According to PBEsol, Al-substituting Zn at the [001] symmetric tilt Σ5 (310) grain boundary in CsCl-type NiAl (one impurity atom per 0.78 nm²) (remark: not checked against measurements) has a Rice-Wang ΔW_sep per solute, no solute migration to a better surface site after cleavage (< 0 embrittling) of 0.20 eV.

At the RPBE+D4 level, interstitial H at the coincidence interface of NiAl(110) with two sheets of graphene (one solute atom per 1.04 nm², matched at 9:20 surface cells, rotated by 30°, graphene strained by 0.8% and -1.2%) (remark: the same calculation in r2SCAN missed its lab check; an idealized interface, with no sites tried inside the graphene) shows a Rice-Wang work-of-separation change ΔW_sep per segregated atom ending up on the exposed graphene (positive if strengthening) of 1.91 eV.

At the r2SCAN level, P substituting for Si at the coincidence interface of tetragonal MoSi2(110) with Si-terminated 3C-SiC(111) (1 solute per 0.71 nm², 4:9 surface unit cell match, twist angle 0.1°, SiC strain -2% and -2.3%) (remark: this method missed its lab check; an idealized interface, with no sites tried inside the SiC; includes a transfer of charge that parted faces wouldn't have) shows a Rice-Wang strengthening energy per solute atom (positive = strengthening, negative = embrittling), solute remaining on the SiC surface of -0.74 eV and a change in ideal work of separation per unit area on solute segregation, solute remaining on the SiC surface of -0.17 J/m^2.

According to r2SCAN, Cl at the Σ9 symmetric tilt grain boundary with [1-10] tilt axis and (114) habit plane in fcc Rh (one impurity atom per 1.23 nm²) (remark: only its sign was checked against measurements; the host has moments that may be an artifact; the fracture surfaces are metastable) has a Rice-Wang ΔW_sep per solute, no solute migration to a better surface site after cleavage (< 0 embrittling) of -3.10 eV and a change in ideal work of separation per area, solute remaining where cleavage leaves it of -0.41 J/m^2.

According to r2SCAN, Mo at the Σ9 symmetric tilt grain boundary with [1-10] tilt axis and (221) habit plane in fcc Cu (one impurity atom per 0.77 nm²) (remark: only its sign was checked against measurements) has a Rice-Wang ΔW_sep per solute, no solute migration to a better surface site after cleavage (< 0 embrittling) of 0.45 eV and a change in ideal work of separation per area, solute remaining where cleavage leaves it of 0.09 J/m^2.

According to RPBE, interstitial N at the (114)[1-10] symmetric tilt grain boundary in C11b WSi2 (one solute atom per 0.82 nm²) (remark: not checked against measurements) has a Rice-Wang change in work of separation per solute atom, solute at its most stable site on either fracture surface (negative if embrittling) of -1.67 eV.

According to RPBE, Cl in place of an interfacial Sc atom in the Al3Sc(111)/Ru(0001) coincidence cell (areal solute density 1/0.87 nm⁻², commensurate 3:13 surface cells, θ = 16.1°, ε(Ru) = 2.7%, 2.7%) (remark: the same calculation in r2SCAN missed its lab check; an idealized interface, with no sites tried inside the Ru; the conductor would break within itself first) has a Rice-Wang strengthening energy per solute atom (positive = strengthening, negative = embrittling), solute remaining on the Ru surface of -1.67 eV.

According to PBEsol, Cl substituting for Rh at the coincidence interface of RhAl(110) with O-terminated α-quartz SiO2(0001) (one solute atom per 1.25 nm², matched at 10:6 surface cells, rotated by 0°, SiO2 strained by 0.9% and -1.1%) (remark: the same calculation in r2SCAN missed its lab check; an idealized interface, with no sites tried inside the SiO2; the partner has distorted; a lower, rearranged form isn't counted; the conductor would break within itself first; the fracture surfaces are metastable; the bare oxygen-rich face may have a lower form) has a Rice-Wang strengthening energy per solute atom (positive = strengthening, negative = embrittling), solute remaining on the RhAl surface of 0.67 eV.